Simulation summary

formula  space group  case  functional  remark  result
MgAg$_{2}$GeSe$_{4}$  I$\bar{4}$  -  r2SCAN+D3(BJ)-ATM  -  volume per atom 25.5 Å³/atom
PbHg$_{2}$ZnS$_{4}$  R3m  -  r2SCAN+rVV10  -  heat of formation -0.45 eV/atom
La2InCuSi2  P-6m2  -  HSE06  -  lowest ω$_{opt}$(Γ) (< 0 if imaginary) -108.1 cm⁻¹
NbB$_{4}$  Immm  -  PBEsol  -  lowest ω$_{opt}$(Γ) (< 0 if imaginary) 330.2 cm⁻¹
ordered Rb$_{0.5}$Na$_{0.5}$CdP  P4mm  -  r2SCAN+D4  -  heat of formation -0.39 eV/atom
W$_{2}$CoNi  Pmm2  on the lattice of W2RuNi  PBEsol  -  N(E) within ~0.2 eV of E$_{F}$ 0.764 states/eV per atom; avg. Fermi velocity v$_{F}$ 3.558 10⁵ m/s
Ca$_{3}$CdF$_{8}$  Pm$\bar{3}$m  -  r²SCAN  -  heat of formation -3.82 eV/atom
ZnCP$_{2}$  R$\bar{3}$m  -  r²SCAN  -  density ρ 3.150 g/cm3; average nearest-neighbour interatomic distance 1.860 Å; unit-cell parameter a 3.864 Å; cell length c 17.04 Å; first-shell ⟨d⟩ at the P site 1.634 Å
Cs$_{2}$CdSe$_{2}$  Ibam  -  r²SCAN  -  largest normal-mode wavenumber at the simulation cell's Brillouin-zone center 186.0 cm⁻¹
Sr$_{2}$SbBr  I4$_{1}$/amd  -  r²SCAN  -  heat of formation -1.79 eV/atom
delafossite ScCuO$_{2}$  R$\bar{3}$m  -  MACE-MPA-0 (machine-learned potential)  without LO-TO splitting  top zone-centre optical mode 649 cm⁻¹
Li$_{4}$ZnN$_{2}$  R$\bar{3}$m  -  PBEsol on HSE06 bands with spin–orbit coupling  -  one-third of the trace of the electron mobility tensor at 300 K 108.2 cm² V⁻¹ s⁻¹; μ$_{e}$,ab (300 K) 114.5 cm² V⁻¹ s⁻¹; c-axis electron mobility at 300 K 95.60 cm² V⁻¹ s⁻¹; directionally averaged hole mobility at 300 K 35.00 cm² V⁻¹ s⁻¹; μ$_{h}$,ab (300 K) 36.81 cm² V⁻¹ s⁻¹; hole mobility parallel to c at T = 300 K 31.39 cm² V⁻¹ s⁻¹